Simulation summary

DFT (r2SCAN) gives Zr2Cu3NaO6 [P63/mcm, hexagonal] a mass density of 4.94 g/cm³, an energy above the convex hull of competing phases of 44 meV/atom and a cohesive energy (E_coh) of 5.68 eV per atom. DFT (r2SCAN) predicts that Au7Ag4Pd [P3m1, trigonal] has a mass density of 15.42 g/cm³, an energy above the convex hull of competing phases of 14 meV/atom, a cohesive energy (E_coh) of 3.37 eV per atom and a total density of states (TDOS) at EF of 0.28 per eV per atom. DFT (r2SCAN) predicts that Ni37B36 [C2, monoclinic] has a mass density of 7.25 g/cm³, a cohesive energy (E_coh) of 5.59 eV per atom and a total density of states (TDOS) at EF of 0.307 per eV per atom. DFT (r2SCAN) gives Cd2Ca3SrO6 [C2/m, monoclinic] a mass density of 5.22 g/cm³, an energy above the convex hull of competing phases of 18 meV/atom and a cohesive energy (E_coh) of 4.79 eV per atom. DFT (r2SCAN) gives Ir2Os [Cmcm, orthorhombic] a mass density of 22.48 g/cm³, an energy above the convex hull of competing phases of 43 meV/atom, a cohesive energy (E_coh) of 7.42 eV per atom and a total density of states (TDOS) at EF of 0.98 per eV per atom. r2SCAN+rVV10 gives MgHg3S4 [P-43m] a mass density of 6.32 g/cm³, an energy above the convex hull of competing phases of 54 meV/atom and a cohesive energy (E_coh) of 2.60 eV per atom. r2SCAN+U predicts that MnNi4O6 [C2/m, monoclinic] has a mass density of 6.04 g/cm³. DFT (r2SCAN) gives Nb4CuNa3O12 [R-3, rhombohedral] a mass density of 4.65 g/cm³, an energy above the convex hull of competing phases of 36 meV/atom and a cohesive energy (E_coh) of 5.92 eV per atom.